crystal, case, method, remark, "E_t − E_v (0/-1), Si0.75Ge0.25 [eV]"
"Si dangling bond with three Si back-bonds near the SiO2/Si0.75Ge0.25(001) interface, the Si0.75Ge0.25 strained to Si", 0.8 Å from interface 2 on the Si0.75Ge0.25 side, TASK, one site in one model; the same calculation in HSE06 failed its lab check on Si and SiC, 0.53